| crystal | space group | case | theory | work function [eV] | experiment |
|---|---|---|---|---|---|
| MgAl5 | - | (010) thin film, ~7 Å thick ({110} of the parent cubic lattice), outermost Al replaced by Zn | DFT-PBEsol | 3.99 | - |
| Ag | Fm-3m | (001) surface, 6.2 Å film | DFT (LDA) | 4.69 | work function 4.64 eV (fcc, single crystal, (001) face) |